First-principles data

[DFT-HSE06] inverse spinel magnesium gallium oxide [P4122, #91]: heat of formation = -2.25 eV per atom
[DFT-r2SCAN] Zn6Rh8Te [P4/mmm, #123]: heat of formation = -0.38 eV per atom
[DFT-r2SCAN] Al2La2SrBa2O9 [I4/mmm, #139]: heat of formation = -3.31 eV per atom
[DFT-r2SCAN] TaMgCsO4 [I-4, #82]: heat of formation = -2.83 eV per atom
[DFT-r2SCAN] alpha-hexaboron monoxide: heat of formation = -0.75 eV per atom
[r2SCAN+rVV10] Ta16InSe7 [P4mm]: heat of formation = -0.45 eV per atom
[DFT-r2SCAN] CsB4C2N3 [C2/c]: heat of formation = -0.93 eV per atom
[DFT-r2SCAN] La2SiC [Cmcm, #63]: heat of formation = -0.36 eV per atom
[DFT-r2SCAN] Hf7LiSi7Te7 [C2/c, #15]: heat of formation = -0.80 eV per atom
[DFT-r2SCAN] CrAlZnS4 [P4122, #91]: heat of formation = -1.14 eV per atom
[DFT-r2SCAN] AuFe6Mn2N9 [R-3m, #166]: heat of formation = -0.13 eV per atom
[DFT-r2SCAN] BeZnO2 [Pna21, #33]: heat of formation = -2.28 eV per atom
[r2SCAN+rVV10] TaBiLa2O7 [Cmcm, #63]: heat of formation = -3.07 eV per atom
[DFT-r2SCAN] Pt6Ag9F2 [P-31m]: heat of formation = -0.28 eV per atom
[DFT-HSE06] TiSi3O8 [P2]: heat of formation = -2.97 eV per atom
[DFT-r2SCAN] Rh4NbTe [I4/mmm, #139]: heat of formation = -0.56 eV per atom